Computed values

When Al4 Cu1 Ir1 (#97) is calculated with PET-OMAD-S (machine-learned potential), the Hill shear modulus is 16.88 GPa, the Young's modulus (Voigt–Reuss–Hill average) is 48.46 GPa, the Γ-point frequency of the computational cell's topmost phonon branch is 347.3 cm^-1 and the Poisson's ratio (Hill) is 0.435.

When Au1 Ca2 Cu1 (#225) is calculated with SevenNet-l3i5 (machine-learned potential), the Hill shear modulus is 19.46 GPa, the Young's modulus (Voigt–Reuss–Hill average) is 51.07 GPa, the elastic stiffness coefficient c11 is 67.74 GPa, the elastic stiffness coefficient c12 is 34.13 GPa, the elastic stiffness coefficient c44 is 21.46 GPa and the Poisson's ratio (Hill) is 0.312.

When Bi2 Mg1 Sr2 (#36) is calculated with PET-OMat-S (machine-learned potential), the Hill shear modulus is 15.01 GPa, the Young's modulus (Voigt–Reuss–Hill average) is 37.76 GPa, the Poisson's ratio (Hill) is 0.258, the polycrystalline longitudinal elastic wave velocity vl is 2.866 km/s, the aggregate shear-wave velocity VS is 1.636 km/s and the Debye temperature derived from elastic moduli is 163.1 K.

When Ag1 Au1 Ca1 Mg1 Zn1 (#20) is calculated with MACE-MPA-0 (machine-learned potential), the Hill shear modulus is 10.04 GPa, the Young's modulus (Voigt–Reuss–Hill average) is 28.22 GPa, the Γ-point frequency of the computational cell's topmost phonon branch is 219.5 cm^-1, the formation energy referenced to the I-4m2 phases of CaMgAu2Zn and CaMgAg2Zn is -4.552 meV atom⁻¹, the Poisson's ratio (Hill) is 0.405 and the polycrystalline longitudinal elastic wave velocity vl is 3.077 km/s.

We ran SevenNet-l3i5 (machine-learned potential) on Ca1 In1 Li1 Y1 (#216) and found that its Hill shear modulus is 14.57 GPa, its Young's modulus (Voigt–Reuss–Hill average) is 38.78 GPa, its elastic stiffness coefficient c11 is 49.28 GPa, its elastic stiffness coefficient c12 is 32.76 GPa, its elastic stiffness coefficient c44 is 21.30 GPa and its Poisson's ratio (Hill) is 0.331.

We ran PET-OMat-S (machine-learned potential) on Cs2 Si1 Te4 Zn1 (#121) and found that its Hill shear modulus is 7.90 GPa, its Young's modulus (Voigt–Reuss–Hill average) is 20.22 GPa, its elastic stiffness coefficient c11 is 25.80 GPa, its elastic stiffness coefficient c12 is 10.46 GPa, its elastic stiffness coefficient c13 is 3.79 GPa and its elastic stiffness coefficient c33 is 53.98 GPa.

We ran MACE-MPA-0 (machine-learned potential) on La3 O1 Sn1 (#44) and found that its Hill shear modulus is 19.74 GPa, its Young's modulus (Voigt–Reuss–Hill average) is 51.86 GPa, its Poisson's ratio (Hill) is 0.314, its polycrystalline longitudinal elastic wave velocity vl is 3.352 km/s, its aggregate shear-wave velocity VS is 1.747 km/s and its Debye temperature derived from elastic moduli is 190.9 K.

When Pb5Se4Te (Immm) is calculated with DFT-PBEsol, the Hill shear modulus is 28.79 GPa, the Young's modulus (Voigt–Reuss–Hill average) is 72.79 GPa, the Poisson's ratio (Hill) is 0.264, the polycrystalline longitudinal elastic wave velocity vl is 3.280 km/s and the aggregate shear-wave velocity VS is 1.857 km/s.

When CoAl3 (Cmcm) is calculated with EAM (force field), the Hill shear modulus is 42.60 GPa, the Young's modulus (Voigt–Reuss–Hill average) is 111.3 GPa, the Poisson's ratio (Hill) is 0.306, the polycrystalline longitudinal elastic wave velocity vl is 6.314 km/s, the aggregate shear-wave velocity VS is 3.337 km/s and the Debye temperature derived from elastic moduli is 448.6 K.

When Au3 Zn1 (#123) is calculated with PET-OMAD-S (machine-learned potential), the Hill shear modulus is 19.91 GPa, the Young's modulus (Voigt–Reuss–Hill average) is 57.20 GPa, the elastic stiffness coefficient c11 is 164.9 GPa, the elastic stiffness coefficient c12 is 142.3 GPa, the elastic stiffness coefficient c13 is 145.7 GPa and the elastic stiffness coefficient c33 is 155.9 GPa.

We ran MACE-MPA-0 (machine-learned potential) on Ge2 Hf1 O4 (#135) and found that its Hill shear modulus is 19.87 GPa, its Young's modulus (Voigt–Reuss–Hill average) is 52.97 GPa, its elastic stiffness coefficient c11 is 54.63 GPa, its elastic stiffness coefficient c12 is 45.69 GPa, its elastic stiffness coefficient c13 is 37.56 GPa and its elastic stiffness coefficient c33 is 159.8 GPa.

When Ca1 Mg1 Se2 (#12) is calculated with MACE-MPA-0 (machine-learned potential), the Hill shear modulus is 14.49 GPa, the Young's modulus (Voigt–Reuss–Hill average) is 38.92 GPa, the Γ-point frequency of the computational cell's topmost phonon branch is 249.2 cm^-1, the Poisson's ratio (Hill) is 0.343, the polycrystalline longitudinal elastic wave velocity vl is 4.322 km/s and the aggregate shear-wave velocity VS is 2.115 km/s.